First-principles data

TiSi2 (space group Cmcm), S diffusing interstitially, on the way S takes a site of Si and pushes that atom out, in the fastest direction, along [001], under 1 bar each of H2S and H2, as if the solution stayed dilute and no compound formed by PBEsol + harmonic transition-state theory on rescaled r2SCAN geometries and vibrations (remark: not checked against measurements; an unconverged hop may be higher) => log₁₀ of the permeability Φ (atoms m⁻¹ s⁻¹) at 100 °C -56.8, log₁₀ of the permeability Φ (atoms m⁻¹ s⁻¹) at 400 °C -22.7, log₁₀ of the permeability Φ (atoms m⁻¹ s⁻¹) at 800 °C -6.7
ZrN (space group Fm-3m), O diffusing interstitially, under 1 bar of O2, as if the solution stayed dilute and no compound formed by r2SCAN + harmonic transition-state theory (remark: not checked against measurements; beyond the dilute limit, so only a formal value) => log₁₀ of the permeability Φ (atoms m⁻¹ s⁻¹) at 100 °C -3.1, log₁₀ of the permeability Φ (atoms m⁻¹ s⁻¹) at 400 °C 6.3, log₁₀ of the permeability Φ (atoms m⁻¹ s⁻¹) at 800 °C 10.8
Ta (space group Im-3m), Ar diffusing interstitially, under 1 bar of Ar, as if the solution stayed dilute and no compound formed by PBEsol + harmonic transition-state theory on rescaled r2SCAN geometries and vibrations (remark: not checked against measurements) => log₁₀ of the permeability Φ (atoms m⁻¹ s⁻¹) at 100 °C -108.3, log₁₀ of the permeability Φ (atoms m⁻¹ s⁻¹) at 400 °C -53.2, log₁₀ of the permeability Φ (atoms m⁻¹ s⁻¹) at 800 °C -27.7
NbN (space group P-6m2), O diffusing interstitially, in the fastest direction, along [001], under 1 bar each of H2O and H2, as if the solution stayed dilute and no compound formed by r2SCAN+rVV10 + harmonic transition-state theory on rescaled r2SCAN geometries and vibrations (remark: not checked against measurements; a lower path may have been missed) => log₁₀ of the permeability Φ (atoms m⁻¹ s⁻¹) at 100 °C -57.8, log₁₀ of the permeability Φ (atoms m⁻¹ s⁻¹) at 400 °C -23.0, log₁₀ of the permeability Φ (atoms m⁻¹ s⁻¹) at 800 °C -6.8
MoSi2 (space group I4/mmm), P diffusing interstitially, on the way P takes a site of Si and pushes that atom out, in the fastest direction, along [001], under 1 bar each of PH3 and H2, as if the solution stayed dilute and no compound formed by PBEsol + harmonic transition-state theory on rescaled r2SCAN geometries and vibrations (remark: not checked against measurements) => log₁₀ of the permeability Φ (atoms m⁻¹ s⁻¹) at 100 °C -66.5, log₁₀ of the permeability Φ (atoms m⁻¹ s⁻¹) at 400 °C -26.3, log₁₀ of the permeability Φ (atoms m⁻¹ s⁻¹) at 800 °C -7.5
WC (space group P-6m2), N diffusing interstitially, at rest N takes a site of C and pushes that atom out, in the fastest direction, nearly isotropic, under 1 bar each of NH3 and H2, as if the solution stayed dilute and no compound formed by r2SCAN+rVV10 + harmonic transition-state theory on rescaled r2SCAN geometries and vibrations (remark: not checked against measurements; a lower path may have been missed) => log₁₀ of the permeability Φ (atoms m⁻¹ s⁻¹) at 100 °C -70.1, log₁₀ of the permeability Φ (atoms m⁻¹ s⁻¹) at 400 °C -28.0, log₁₀ of the permeability Φ (atoms m⁻¹ s⁻¹) at 800 °C -8.3
TaC (space group Fm-3m), I migration by the interstitial mechanism, at rest I takes a site of C and pushes that atom out, under 1 bar each of HI and H2, as if the solution stayed dilute and no compound formed by RPBE + harmonic transition-state theory on rescaled r2SCAN geometries and vibrations (remark: not checked against measurements; the small cell strains the interstitial, raising its energy; the small cell strains the saddle, raising its energy; a lower path may have been missed) => log₁₀ of the permeability Φ (atoms m⁻¹ s⁻¹) at 100 °C -241.8, log₁₀ of the permeability Φ (atoms m⁻¹ s⁻¹) at 400 °C -126.5, log₁₀ of the permeability Φ (atoms m⁻¹ s⁻¹) at 800 °C -73.0
NbSi2 (space group P6222), O diffusing interstitially, in the fastest direction, within the (001) plane, under 1 bar of O2, as if the solution stayed dilute and no compound formed by PBEsol + harmonic transition-state theory on rescaled r2SCAN geometries and vibrations (remark: not checked against measurements; reaching this path from the most stable site may cost more) => log₁₀ of the permeability Φ (atoms m⁻¹ s⁻¹) at 400 °C 16.2, log₁₀ of the permeability Φ (atoms m⁻¹ s⁻¹) at 800 °C 16.6
TiAl (space group P4/mmm), Cl migration by the interstitial mechanism, in the fastest direction, along [001], under 1 bar of Cl2, as if the solution stayed dilute and no compound formed by r2SCAN + harmonic transition-state theory (remark: not checked against measurements; run without spin, though r2SCAN would give the crystal moments) => log₁₀ of the permeability Φ (atoms m⁻¹ s⁻¹) at 100 °C -33.4, log₁₀ of the permeability Φ (atoms m⁻¹ s⁻¹) at 400 °C -10.4, log₁₀ of the permeability Φ (atoms m⁻¹ s⁻¹) at 800 °C 0.3
Ta4N5 (space group I4/m), O diffusing interstitially, in the fastest direction, along [001], under 1 bar of O2, as if the solution stayed dilute and no compound formed by r2SCAN + harmonic transition-state theory (remark: not checked against measurements) => log₁₀ of the permeability Φ (atoms m⁻¹ s⁻¹) at 100 °C -17.7, log₁₀ of the permeability Φ (atoms m⁻¹ s⁻¹) at 400 °C -2.0, log₁₀ of the permeability Φ (atoms m⁻¹ s⁻¹) at 800 °C 5.4
RhSi (space group Pnma), Br diffusing interstitially, at rest Br takes a site of Si and pushes that atom out, in the fastest direction, along [010], under 1 bar of Br2, as if the solution stayed dilute and no compound formed by PBEsol + harmonic transition-state theory on rescaled r2SCAN geometries and vibrations (remark: not checked against measurements; the lowest interstitial has a host atom off its site, which may take a high barrier to reach; the small cell strains the interstitial, raising its energy; the small cell strains the saddle, raising its energy; a lower path may have been missed) => log₁₀ of the permeability Φ (atoms m⁻¹ s⁻¹) at 100 °C -84.5, log₁₀ of the permeability Φ (atoms m⁻¹ s⁻¹) at 400 °C -39.1, log₁₀ of the permeability Φ (atoms m⁻¹ s⁻¹) at 800 °C -18.0
TiAlN2 (space group I41/amd), Ar migration by the interstitial mechanism, at rest Ar takes a site of N and pushes that atom out, in the fastest direction, within the (001) plane, under 1 bar of Ar, as if the solution stayed dilute and no compound formed by r2SCAN + harmonic transition-state theory (remark: not checked against measurements; the small cell strains the interstitial, raising its energy; the small cell strains the saddle, raising its energy) => log₁₀ of the permeability Φ (atoms m⁻¹ s⁻¹) at 100 °C -210.2, log₁₀ of the permeability Φ (atoms m⁻¹ s⁻¹) at 400 °C -109.9, log₁₀ of the permeability Φ (atoms m⁻¹ s⁻¹) at 800 °C -63.3
Au (space group Fm-3m), Cl diffusing interstitially, under 1 bar each of HCl and H2, as if the solution stayed dilute and no compound formed by r2SCAN+rVV10 + harmonic transition-state theory on rescaled r2SCAN geometries and vibrations (remark: not checked against measurements; the small cell strains the interstitial, raising its energy; the small cell strains the saddle, raising its energy; the barrier differs much at the rougher settings that chose the path) => log₁₀ of the permeability Φ (atoms m⁻¹ s⁻¹) at 100 °C -40.5, log₁₀ of the permeability Φ (atoms m⁻¹ s⁻¹) at 400 °C -14.4, log₁₀ of the permeability Φ (atoms m⁻¹ s⁻¹) at 800 °C -2.2
Ti3SiC2 (space group P63/mmc), O diffusing interstitially, at rest O takes a site of C and pushes that atom out, in the fastest direction, within the (001) plane, under 1 bar of O2, as if the solution stayed dilute and no compound formed by RPBE + harmonic transition-state theory on rescaled r2SCAN geometries and vibrations (remark: not checked against measurements; the lowest interstitial has a host atom off its site, which may take a high barrier to reach; reaching this path from the most stable site may cost more; beyond the dilute limit, so only a formal value) => log₁₀ of the permeability Φ (atoms m⁻¹ s⁻¹) at 100 °C 31.4, log₁₀ of the permeability Φ (atoms m⁻¹ s⁻¹) at 400 °C 25.4, log₁₀ of the permeability Φ (atoms m⁻¹ s⁻¹) at 800 °C 22.6
IrO2 (space group P42/mnm), P diffusing interstitially, in the fastest direction, along [001], under 1 bar each of PH3 and H2, as if the solution stayed dilute and no compound formed by r2SCAN + harmonic transition-state theory (remark: not checked against measurements; one saddle of the network is mostly a move of host atoms, with an assumed prefactor; reaching this path from the most stable site may cost more) => log₁₀ of the permeability Φ (atoms m⁻¹ s⁻¹) at 100 °C -32.3, log₁₀ of the permeability Φ (atoms m⁻¹ s⁻¹) at 400 °C -7.8, log₁₀ of the permeability Φ (atoms m⁻¹ s⁻¹) at 800 °C 3.7
TaSi2 (space group P6222), C diffusing interstitially, in the fastest direction, along [001], under 1 bar each of CH4 and H2, as if the solution stayed dilute and no compound formed by r2SCAN+rVV10 + harmonic transition-state theory on rescaled r2SCAN geometries and vibrations (remark: not checked against measurements) => log₁₀ of the permeability Φ (atoms m⁻¹ s⁻¹) at 100 °C -41.3, log₁₀ of the permeability Φ (atoms m⁻¹ s⁻¹) at 400 °C -10.5, log₁₀ of the permeability Φ (atoms m⁻¹ s⁻¹) at 800 °C 4.1